Calculated properties

crystal; space group; theory; remark; formation energy referenced to the I4̄2m phases of In₂GaAlSb₄ and Bi₂GaAlSb₄ [meV atom⁻¹]
tetragonal InBiGaAlSb₄; I4̄; PET-MAD-S 1.6 (machine-learned potential); doubtful: the cell and its end members may not have kept one structure; 21.21